Calculated properties

Q: What does r²SCAN on HSE06 geometries give for the C(O)–F(O) complex in HfO2 (hafnium dioxide) in Pca21, No. 29 (charge +2, spin 1/2, on the O site with 3 Hf at a mean 2.10 Å and the O site with 3 Hf at a mean 2.10 Å, about C1 symmetry, nucleus: O with 3 Hf at 2.04 to 2.12 Å, 2.71 Å from the atom with the most spin) (remark: the electron may be partly the host's own; in a test radical the isotropic part was over 25% off the all-electron value)?
A: The isotropic ¹⁷O hyperfine constant A_iso is -9.17 MHz and the A_dip(¹⁷O) (A∥ = A_iso + 2A_dip) is -3.42 MHz.

Task: estimate the r²SCAN-D4//ωB97X-D3(BJ) result for the gas-phase dissociative electron attachment e⁻ + WO2(NEt2)2 → WO2(NEt2)⁻ + NEt2 (remark: not checked against measurements).
Answer: 0 K thermochemical threshold energy 2.18 eV

Q: What does rev-vdW-DF2 give for the reaction SiHN(C(CH3)(NCH3))(CH3)* → Me-amd* + SiH* on Co(0001) (Me-amd: N,N'-dimethylacetamidinate) (remark: not checked against measurements)?
A: The reaction energy with each species adsorbed separately is -0.05 eV.

Task: estimate the LAK on r²SCAN geometries result for an In atom (bonded to 6 O at 2.08 to 2.45 Å) in indium gallium oxide (amorphous, 2 In per 1 Ga) (defect-free, quenched sample 7) (remark: such values missed their lab check, which had only other elements; a learned potential made the glass).
Answer: ¹¹⁵In nuclear quadrupole coupling constant (C_Q) 172 MHz

Q: What does transition-state theory with Eckart tunneling on ωB97M-V//ωB97X-D3(BJ) give for the homogeneous gas reaction in which PtCl2(CO)2 and In(CH3)3 swap ligands to yield Pt(CH3)Cl(CO)2 and In(CH3)2Cl (remark: not checked against measurements)?
A: The log10 of the per-collision reaction probability at 100 °C in the high-pressure limit is -10.0, the log10 of the per-collision reaction probability at 200 °C in the high-pressure limit is -9.2, the log10 of the per-collision reaction probability at 300 °C in the high-pressure limit is -8.7 and the log10 of the per-collision reaction probability at 400 °C in the high-pressure limit is -8.4.

Task: estimate the LAK on r²SCAN geometries result for an O atom (bonded to 4 In at 2.07 to 2.34 Å) in indium zinc oxide (amorphous, 2 In per 1 Zn) (defect-free, quenched sample 8) (remark: such values missed their lab check; a learned potential made the glass).
Answer: ¹⁷O C_Q 2.68 MHz

Q: What does HSE06 ΔSCF on r²SCAN geometries give for an O atom (neighbours Ga at 1.84 Å (which has 4 O), Ga at 1.95 Å (4 O), In at 2.12 Å (6 O); 2.35 Å from the defect) at interstitial H (charge -1; as H on metal; nearest metals Zn at 1.6 Å, Ga at 1.7 Å, Ga at 3.2 Å, Ga at 3.5 Å and Zn at 3.6 Å) in a-In–Ga–Zn–O with cation ratio In:Ga:Zn = 2:3:1 (remark: not checked against measurements; a learned potential made the glass; usually not the lowest form at this charge; without the cell's charged background, about 0.2 eV higher per unit of positive charge)?
A: The ΔEB(O 1s) with respect to the pristine-film O average is -0.47 eV.

Task: estimate the ωB97M-V/SMD//B3LYP-D4 result for Si nitride Si-N bond cleavage by H2PO4⁻ (Si(OH)2F-NHSiH3 cluster, aqueous phase) (3 further explicit waters, etchant at 1 mol/L, associative path) (remark: this method missed its lab check).
Answer: Gibbs free energy of the reactant complex relative to the separated reactants at 25 °C 1.1 kJ/mol, G_rel of the 1st TS (forming Si–O bond, 25 °C, zero at separated reactants) 15.2 kJ/mol, Gibbs energy change from the separated reactants to the first intermediate (adduct) at 25 °C 6.3 kJ/mol, Gibbs free energy of the second transition state (H transfer) relative to the separated reactants at 25 °C 39.0 kJ/mol, Gibbs energy ΔG of the 2nd intermediate (addition complex) relative to the infinitely separated reactants at 25 °C 0.4 kJ/mol and free energy of the third transition state (Si-N bond breaking) with respect to the isolated reactants at 25 °C 6.7 kJ/mol

Task: estimate the TASK on r²SCAN geometries result for 4H-SiC:O (P63mc, 1.56% of C sites, [O] = 7.6×10²⁰ cm⁻³) (periodic array of neutral dopants, site beside 4 Si (quasi-cubic), at the undoped r2SCAN lattice, site symmetry m, no spin-orbit coupling) (remark: not checked against measurements; another form is close in energy, and other methods may prefer it; one dopant per cell can't show mixed charge states).
Answer: no. of free carriers per dopant (host conduction or valence band) 0.00

Task: estimate the rev-vdW-DF2 result for the reaction CoCp2(g) + Si2H6(g) → CoSi2(s) + 5 C2H2(g) + 3 H2(g) (remark: this method missed its lab check, putting depositions too far uphill).
Answer: reaction energy from total electronic energies 8.24 eV, ΔrG at 200 °C, pi = 1 bar for every gas 3.65 eV, ΔrG at 300 °C, pi = 1 bar for every gas 2.80 eV and ΔrG at 400 °C, pi = 1 bar for every gas 1.94 eV

Q: What does GGA-PBEsol give for a single layer of SnS-type PbS (relaxed from a polar start) (remark: not checked against measurements; it has no polar well)?
A: The vacuum-aligned VBM (upper-side vacuum) is -4.412 eV and the conduction-band minimum (CBM) measured from the upper-surface vacuum level is -2.877 eV.

Task: estimate the r2SCAN meta-GGA result for the O(C)–Sn(C) complex in C (carbon) in Fd-3m, No. 227 (in its lowest form at each charge).
Answer: relaxation volume ΔV_rel of the -1 charge state, Fermi energy at the valence band edge 19.8 Å3, relaxation volume for q = -1, EF at the CBM 18.9 Å3, minimum dE_f/dε over defect orientations for biaxial tensile strain in the (001) plane, q = -1, EF at the VBM -1072 meV/%, upper bound over defect orientations of the formation energy change per unit tensile biaxial strain in the (001) plane, charge -1, Fermi level at VBM -861 meV/%, strain sensitivity of the defect formation energy under [110] uniaxial tensile stress, signed minimum over orientations (q = -1, Fermi level at VBM) -706 meV/% and max. dE_f/dε over orientations (uniaxial stress ∥ [110], tensile ε > 0, q = -1, EF = E_VBM) -190 meV/%

Q: What does LAK on r²SCAN geometries give for an O atom (bonded to 3 Ga; 2.75 Å from the defect) at an O vacancy holding two H (charge 0; as two H on metals; the missing O was bonded to 3 Ga; nearest metals Ga at 1.6 Å, Ga at 2.1 Å, Ga at 2.4 Å, In at 3.3 Å and Ga at 3.4 Å) in indium gallium oxide (amorphous, 1 In per 1 Ga) (remark: such values missed their lab check; a learned potential made the glass; includes a lasting rearrangement of the glass)?
A: The ¹⁷O C_Q is 5.69 MHz.

Task: estimate the RPBE result for diffusion of Th along the Σ9 (221)[1-10] symmetric tilt grain boundary of fcc Ir (remark: the same calculation in r2SCAN missed its lab check).
Answer: Arrhenius activation energy for diffusion along [1-10], including any point-defect formation term 3.03 eV, Arrhenius activation energy for diffusion along [11-4], including any point-defect formation term 4.15 eV, activation energy in the easiest direction minus the bulk value 0.17 eV and effective boundary activation energy with segregation, Qgb + E_seg, minus the bulk activation energy (lowest-Q direction) -2.93 eV

Task: estimate the r²SCAN on r²SCAN+rVV10 geometries result for a C atom (bonded to H, N and C, and to Ta of the surface; C-N 1.40 Å, C-C 1.43 Å, C-surface Ta 2.27 Å) of intact adsorbed pyridine on clean (110) surface of tantalum (coverage 0.81 per nm²).
Answer: ground-state partial charge on C from Bader analysis 0.19 e, final-state partial charge on C from Bader analysis, including the charge of the core hole -0.89 e and increase in the adsorbate's Bader electron population with the core hole (an overestimate of the charge transfer) 0.82

Task: estimate the HSE06-D3(BJ)//r²SCAN+rVV10 result for the reaction N-H* + SiH2(NEt2)2 → N-SiH2(NEt2)* + HNEt2 (first ligand exchange) on α-cristobalite SiO2(101) with a surface NH2 density of 4.9 nm⁻² (1.63 nm² cell) (remark: the surface is metastable, as it has a lower form).
Answer: calculated thin-slab Eg including surface states prior to reaction 6.01 eV, vacuum-aligned highest occupied eigenvalue of the initial slab -6.71 eV, vacuum-aligned lowest empty level of the slab before the surface reaction -0.71 eV, calculated HOMO–LUMO gap of the thin slab after reaction (including surface states, any gaseous by-product removed) 4.88 eV, E_HOMO (slab, vs. vacuum, after reaction, any gas product removed) -5.62 eV and vacuum-aligned lowest empty level of the slab after reaction and purge of any gaseous product -0.74 eV

Q: What does PBE0-D3(BJ)//ωB97X-D3(BJ) give for the reactant complex of the gas-phase oxidative addition IrCp + H2O → IrHCp(OH) (triplet) (remark: not checked against measurements; strong spin-orbit coupling is left out)?
A: The H(298 K) − ΣH(free reactants, 298 K) is -91.8 kJ/mol.

Task: estimate the HSE06 on r²SCAN geometries result for an O atom (bonded to 3 Zn; 3.90 Å from the defect) at interstitial H (charge +1; as a hydroxyl; nearest metals Zn at 2.4 Å, Zn at 2.4 Å, Zn at 2.6 Å, Ga at 2.8 Å and Zn at 2.8 Å) in a-In–Ga–Zn–O with cation ratio In:Ga:Zn = 1:3:6 (remark: such values missed their lab check; a learned potential made the glass; includes a lasting rearrangement of the glass).
Answer: ¹⁷O C_Q 3.83 MHz

Q: What does optB88-vdW//rev-vdW-DF2 give for the reaction SiH3Cl* → SiH3* + Cl* on Si-terminated tetragonal WSi2(112) precovered with 4.8 CH3 per nm² (1.24 nm² cell) (remark: the same calculation in rev-vdW-DF2 missed its lab check on clean surfaces' barriers; the barrier may be too high, as the path starts above the reactants' lowest state; the surface itself rearranges; the layer rearranges into a higher form than its reference, and a lower one may exist; DFT didn't follow the whole path; it binds differently on the clean surface)?
A: The ΔEa,app (covered − clean), with gas-phase reference states is 1.28 eV.

Task: estimate the r2SCAN meta-GGA result for the Cr(Ti) defect in TiRu in Pm-3m, No. 221 (rich limits set by the pure elements or spontaneous vacancies, ignoring other compounds) (remark: not checked against measurements).
Answer: dissolution energy of Cr from bulk Cr (Ru-rich) 0.36 eV and dissolution energy of Cr from bulk Cr (Ti-rich) 2.06 eV

Task: estimate the transition-state theory on r²SCAN+rVV10 result for the reaction Si-O + HBr → Si-Br + H-O of one molecule with one Si-O bond in Si36O75H6 model of amorphous SiO2 with a 1:6 OH-to-Si ratio (at one 1.61 Å bond picked as typical, with the attacked Si bonded to 4 O, and the leaving O to 2 Si at an angle of 156° to the bond) (remark: not checked against measurements; the glass is a bond-switching model; no tunnelling or back reaction).
Answer: log₁₀ A (pre-exponential factor A in s⁻¹, with zero-point correction, 900 °C) 11.7

Q: What does r²SCAN on r²SCAN+rVV10 geometries give for a freestanding (010)-oriented antipolar Pbca ZrO2 thin film with a thickness of 6 cation layers (indexed on a 10.1 × 5.3 × 5.1 Å cell, with 2 H2O taken up on each face per 51 Å² cell) (remark: the same calculation in r2SCAN+rVV10 missed its lab check; the bare film is only metastable)?
A: The binding energy per adsorbed H2O relative to the pristine film (negative for favorable binding) is -2.103 eV.

Q: What does ωB97M-V//ωB97X-D3(BJ) (ωB97X-V for some structures) give for the gas-phase ligand exchange Ru(Me-amd)2(CO)2 + AlCl3 → Ru(Me-amd)Cl(CO)2 + Al(Me-amd)Cl2 (Me-amd: N,N'-dimethylacetamidinate) (remark: not checked against measurements)?
A: The ΔH_rxn at 298 K is -39.6 kJ/mol, the Gibbs free energy of reaction at 100 °C and 1 bar is -47.7 kJ/mol, the Gibbs free energy of reaction at 200 °C and 1 bar is -50.2 kJ/mol, the Gibbs free energy of reaction at 300 °C and 1 bar is -52.8 kJ/mol and the Gibbs free energy of reaction at 400 °C and 1 bar is -55.4 kJ/mol.

Task: estimate the r2SCAN meta-GGA result for vacancy-mediated migration of Au in Ti3SiC2 (titanium silicocarbide) in P63/mmc, No. 194 (on Si's site, paired with a vacancy of Si) (remark: not checked against measurements; activation energies built on it missed their lab check).
Answer: barrier to migration parallel to the (001) plane 0.52 eV and energy of the highest solute–vacancy exchange transition state above the lowest-energy solute–vacancy pair 0.19 eV